We ran rev-vdW-DF2 on adsorbed CH3NH2 on Al/Ru-terminated RuAl(110) and found that its closest N(ads)–Ru(surf) contact is 2.24 Å, its C–H bond distance in the adsorbate is 1.10 Å, its C–N bond distance in the adsorbate is 1.48 Å and its N–H bond distance in the adsorbate is 1.02 Å.